compound; space group; case; theory; remark; result
orthorhombic TaW3Mo4; Immm; -; EAM (force field); without LO-TO splitting; top optical phonon 258 cm-1
orthorhombic LuTaN2O; Fmmm; -; MACE-MPA-0 (machine-learned potential); -; volume 12 Å³/atom
(1 0 0) orthorhombic ordered Rb0.5Li0.5Br surface; Immm; film thickness 4.3 Å; vdW-DF3-opt2; -; computed smallest direct gap 4.146 eV
monoclinic Cu3GaAl2Se6; C2; tin atom occupying an aluminum lattice site (Sn_Al) (site 1 of 3), substitution level 1/8; GGA-PBEsol; -; computed gap between filled and empty levels 0.000 eV
orthorhombic Ta4NbPt; Amm2; -; GGA-PBEsol; -; volume 17 Å³/atom
trigonal FrRb2Br3; P-3m1; neutral francium vacancy (V_Fr), 24-atom supercell; LDA; doubtful: the moment doesn't fit the electron count, so bands are partly filled on this k-mesh; "net spin moment of the cell 0.759 μB; largest spin moment on one atom 0.088 μB"
RuPd2O6; P-31m; -; optB88-vdW; -; volume 12 Å³/atom
trigonal Ge11Si; P31m; neutral interstitial lithium (Li_i), 72-atom supercell; HSE; -; "computed widest gap near the Fermi level 0.553 eV; computed gap between filled and empty levels 0.000 eV"
triclinic In6Al2N5P3; P1; cobalt atom occupying an aluminum lattice site (Co_Al) (next to 1 N), substitution level 1/4; LDA; -; density of states within about 0.4 eV of the Fermi level 0.155 states/eV per atom
monoclinic CsRb2Au3SbAs; Cm; -; HSE; doubtful: it includes the strain energy of another functional's geometry; energy of mixing from CsRb2Au3Sb2 and CsRb2Au3As2 in the R-3m structure 0.666 meV/atom
monoclinic PtNi3Si4; P21/m; tin atom occupying a silicon lattice site (Sn_Si) (next to 6 Ni and 2 Si), substitution level 1/16; HSE; -; density of states within about 0.4 eV of the Fermi level 0.207 states/eV per atom
tetragonal Sc2Cu2Bi; P4/mbm; neutral scandium vacancy (V_Sc), pure-element reservoirs, 30-atom supercell; vdW-DF-cx; doubtful: it includes the strain energy of another functional's geometry; defect formation energy 3.2 eV